Relaxed structures from a DFT study of the aqueous cleavage of the Hf-O bond of Hf(OH)3-OSi(OH)3 (a cluster model of a silicate of Hf) by H3PO4; 3 further explicit waters

They can include metastable forms and fragments. Learned potentials proposed many of the starting structures.

An intermediate (15 H, 1 Hf, 14 O, 1 P and 1 Si atoms, singlet), relaxed in B3LYP-D4 in a continuum of water:
32
pbc="F F F"
O -3.668 -0.62 -0.73
Si -2.803 -1.37 0.445
O -2.93 -0.617 1.897
O -3.573 -2.817 0.586
O -1.253 -1.516 0.012
Hf 0.598 -0.831 -0.337
O 1.264 -2.219 -1.666
O 2.604 0.139 -0.61
O -0.051 -0.074 -2.366
O -0.165 1.277 -0.079
P -0.011 1.341 1.468
O 0.928 2.562 1.857
O -1.286 1.504 2.236
O 0.743 0.002 1.699
O 1.473 -2.376 1.073
O -2.192 1.442 -1.774
O 3.273 2.465 0.538
H -3.237 0.158 -1.157
H 4.059 2.42 1.108
H -2.345 0.17 2.059
H 1.848 -2.961 -1.463
H 3.141 -0.028 -1.4
H -0.878 0.472 -2.4
H 1.691 -2.054 1.963
H 2.139 -3.038 0.827
H -3.338 -3.379 1.338
H -1.558 1.641 -1.039
H 2.888 1.009 -0.219
H -0.122 -0.767 -3.043
H -2.48 2.291 -2.142
H 1.807 2.566 1.389
H 3.435 3.207 -0.068

An intermediate (15 H, 1 Hf, 14 O, 1 P and 1 Si atoms, singlet), relaxed in B3LYP-D4 in a continuum of water:
32
pbc="F F F"
O -2.688 -0.951 1.127
Si -2.43 -1.121 -0.477
O -3.204 -2.527 -0.836
O -3.141 0.058 -1.371
O -0.844 -1.17 -0.805
Hf 1.069 -0.651 -0.809
O 1.854 -1.959 -2.075
O 3.142 0.301 -0.892
O 0.564 0.833 -2.371
O -0.842 2.611 0.919
P -0.061 1.535 1.636
O 0.892 2.223 2.749
O -0.888 0.54 2.429
O 0.906 0.809 0.661
O -1.483 2.218 -1.583
O 1.653 -1.957 0.848
O 0.387 -1.702 3.066
H -2.038 -0.387 1.629
H -3.33 -2.747 -1.77
H -0.217 1.44 -2.145
H 2.689 -2.315 -2.399
H 3.295 1.2 -0.556
H 0.968 -1.535 3.823
H 1.185 -1.883 1.756
H -1.732 3.05 -2.013
H -2.616 0.885 -1.502
H -1.253 2.434 -0.625
H 3.728 0.178 -1.656
H 1.279 1.392 -2.716
H 1.807 -2.897 0.663
H 1.447 2.936 2.393
H -0.099 -0.843 2.903

An intermediate (15 H, 1 Hf, 14 O, 1 P and 1 Si atoms, singlet), relaxed in B3LYP-D4 in a continuum of water:
32
pbc="F F F"
O 3.657 -2.488 -0.765
Si 2.567 -1.27 -0.861
O 2.302 -0.902 -2.432
O 3.182 0.136 -0.213
O 1.242 -1.727 -0.08
Hf -0.637 -1.377 0.571
O -1.336 -3.172 0.738
O -0.263 -0.958 2.519
O -1.208 -1.232 -1.633
O 1.695 2.34 -0.8
P 0.228 1.807 -1.101
O 0.226 0.87 -2.284
O -0.101 0.859 0.181
O -0.707 2.97 -1.103
O -3.079 2.06 -0.051
O -0.153 1.723 2.567
O -2.655 -0.413 0.707
H 4.538 -2.36 -1.148
H 1.577 -0.242 -2.56
H 3.352 0.159 0.742
H -1.684 -4.067 0.737
H -0.621 -1.49 3.244
H -2.153 -1.152 -1.839
H 2.344 1.609 -0.611
H -0.097 1.348 1.09
H -0.749 -0.45 -2.061
H -3.77 2.127 -0.728
H -2.268 2.45 -0.463
H 0.691 2.079 2.882
H -0.156 0.762 2.822
H -3.155 -0.537 1.529
H -2.812 0.539 0.404

The products' complex (15 H, 1 Hf, 14 O, 1 P and 1 Si atoms, singlet), relaxed in B3LYP-D4 in a continuum of water:
32
pbc="F F F"
O 1.695 -0.529 1.691
Si 2.436 -1.475 0.556
O 3.31 -0.56 -0.466
O 3.514 -2.495 1.233
O 1.275 -2.37 -0.178
Hf -2.054 -0.138 0.208
O -3.663 0.451 1.194
O -2.655 -1.962 -0.308
O -2.782 0.991 -1.546
O 1.676 1.217 -1.638
P 0.374 0.622 -2.141
O 0.722 -0.473 -3.274
O -0.329 -0.175 -0.993
O -0.606 1.573 -2.783
O 1.494 2.024 0.893
O -1.135 1.785 0.988
O -0.913 -0.944 1.933
H 1.726 0.453 1.537
H 2.797 0.13 -0.968
H 3.202 -3.204 1.813
H -4.154 1.238 1.457
H -3.449 -2.436 -0.027
H -3.412 1.716 -1.413
H -1.507 2.188 1.788
H 1.43 -1.09 -3.023
H -2.016 1.326 -2.132
H 1.635 1.878 -0.084
H 1.985 2.821 1.144
H -0.148 1.947 1.002
H 0.532 -1.828 -0.519
H -1.059 -1.879 2.149
H 0.081 -0.801 1.909
